| Compound | Space group | Case | Theory | Remark | Result |
|---|---|---|---|---|---|
| H adatom on the Rh(211) surface with an initial H areal density of 10.1 nm⁻² | - | in-plane cell area 1.78 nm² | RPBE//rev-vdW-DF2 | the same calculation in rev-vdW-DF2 missed its lab check on clean surfaces; the clean surface's cell may differ in width | change in adsorption energy from the clean surface (positive if weaker) 0.18 eV |
| amorphous InGaZnO_x (In/Ga/Zn molar ratio 1/2/1) | - | Ga atom (neighbours O at 1.87, 1.88, 2.12 and 2.16 Å; H at 1.59 Å; nearest metal Zn at 3.00 Å; 1.59 Å from the defect) at an O vacancy holding one H (charge +1; as H on metal; the missing O was bonded to 1 In and 2 Ga; nearest metals Ga at 1.8 Å, In at 2.3 Å, Zn at 2.8 Å, Zn at 2.8 Å and Zn at 3.1 Å) | LAK on r2SCAN geometries | such values missed their lab check; a learned potential made the glass | quadrupole coupling C_Q of ⁷¹Ga 30.3 MHz; field-gradient asymmetry η 0.50 |
| wurtzite AlN | P63mc | Re-for-Al substitution (ReAl), N↑ − N↓ equivalent to 1 μB at q = +3 and 2 μB at q = +2 | DD-r2SCAN + one-dimensional multiphonon theory with HSE06 coupling | from an extrapolated curve; other routes probably dominate; the repulsion is overstated; such values missed their lab check badly, and real capture can be far faster | direct multiphonon capture cross-section at 300 K (hole capture at charge +2) 2.2e-24 cm² |
| single P adatom on clean NiSi(010) (Pnma setting with b as the shortest axis) | - | - | r2SCAN+rVV10 | this method missed its lab check on barriers; probably depends on the cell's size; the thin slab distorts; the surface is metastable, as it has a lower form | hopping diffusion barrier in the easiest direction 0.895 eV; hopping diffusion barrier in the second easiest direction 1.387 eV |